Within B3LYP, InY5N6 in #10 is found to have a volume of 14.6 Å³/atom.
Within r2SCAN, LuMg3 in #225 is found to have a volume of 23.6 Å³/atom.